We ran r2SCAN on In2AsP (P-4m2) (+2.4% biaxial strain in the (001) plane) and found that its elastic strain energy is 7.942 meV per atom and its mean in-plane stress σ∥ (positive = tensile) is 1.911 GPa.
We ran GFN1-xTB (tight binding) on monoclinic Ga4SbP3As2 (Cm) ((001)-plane biaxial strain: +1%) and found that its elastic strain energy is 0.971 meV per atom and its mean in-plane stress σ∥ (positive = tensile) is 0.636 GPa.